| formula | symmetry | case | functional | remark | result | measured |
|---|---|---|---|---|---|---|
| ordered ReS1.5Se0.5 | P-1 | two-dimensional crystal, N = 2 layers | r²SCAN+D3(BJ) | - | electron affinity (EA) 4.5 eV | - |
| Mg2GeSiN4 | Pmn21 | Bi at the Si position (BiSi), 1/4 substitution | HSE06 | - | ΔE_sub 6.8 eV | - |
| Mg2MnSe3 | Imm2 | (100) surface, 6.3 Å film | PBEsol | not the ground state | highest spin magnetic moment among all atomic sites 4.245 Bohr magnetons | - |
| Au3In4 | C2/m | neutral interstitial B (B_i), periodic cell with 28 atoms | LDA | - | DOS near EF (about ±0.4 eV) 0.364 states/eV per atom | - |
| tetragonal BaMoO4 | - | - | r²SCAN | - | formation enthalpy -2.8 eV per atom | formation enthalpy -370 kcal/mol (298 K) |
| La3RhNi2Sn3 | P-62m | - | PBEsol | - | formation enthalpy -0.7 eV per atom | - |
| Cs2NaLaBr2Cl4 | I4/mmm | - | PBEsol | doubtful: the cell and its end members may not have kept one structure | formation energy referenced to the I4/mmm phases of Cs2NaLaCl6 and Cs2NaLaBr6 1.673 meV atom⁻¹ | - |
| CaNi4Sn6 | I-42m | (100) surface, 10.1 Å film | SOGGA | - | theoretical band gap Eg 0.0 eV | - |
| V4W3Cr | P4/mmm | (110) surface, 4.3 Å film | HISS | doubtful: it includes the strain energy of another functional's geometry | γ_surf 3.5 J/m2 | - |
| Ti3AlCu12 | Fmm2 | - | r²SCAN | - | mean bond length at the Al site for 12-fold coordination 2.597 Å | - |
| Pd2AsTe | P21/c | - | BEEF-vdW | - | DOS near EF (about ±0.4 eV) 0.473 states/eV per atom | - |
| TiTaZnC | - | (11-20) film, about 9 Å thick (on the ordered crystal's own axes) | MS-B86bl | - | vacuum work function 3.0 eV | - |
| Ti4RuCoCu2 | P4mm | - | HISS | - | theoretical band gap Eg 0.0 eV | - |
| YScGa (100) | P4/nmm | 12.7 Å thick film | HSEsol | doubtful: it includes the strain energy of another functional's geometry | γ_surf 1.4 J/m2 | - |
| MgSc2Au4In (11-20) | R-3m | 11.7 Å thick film | PBEsol | - | γ_surf 1.2 J/m2 | - |
| Y2GeSb (001) | Cmcm | 4.1 Å thick film | PBEsol | - | theoretical smallest direct gap 0.628 eV | - |
| ScBiO3 | Pnma | (100) surface, 8.8 Å film | N12-SX | - | theoretical band gap Eg 3.3 eV | - |
| ScOCl | - | I at the Cl position (ICl) in a sheet, 1/8 substitution | HSE06 | doubtful | E_vac − E_VBM 7.8 eV | - |
| ZrNb2C3 (010) | Immm | 4.5 Å thick film | PBEsol | - | γ_surf 1.9 J/m2 | - |
| SnTe3 | P4/nmm | (100) surface, 8.8 Å film | PET-OMAD-S (machine-learned potential) | - | γ_surf 0.3 J/m2 | - |
| Y3PBi2 (10-10) | P-3m1 | 3.6 Å thick film | PBEsol | - | mean NN distance 2.858 Å; geometric slab thickness excluding atomic radii 3.950 Å; shortest interatomic distance 2.738 Å | - |
| TlSe-type InGaSe2 | I4/mcm | (100) surface, 8.1 Å film | LDA | - | γ_surf 0.2 J/m2 | - |
| Ca2LaIr | Pnma | (100) surface, 11.3 Å film | HSE06 | doubtful: it includes the strain energy of another functional's geometry | γ_surf 0.8 J/m2 | - |
| Pb6Se5Te (10-10) | P-3m1 | 11.3 Å thick film | PBEsol | - | E_vac − E_VBM 4.8 eV | - |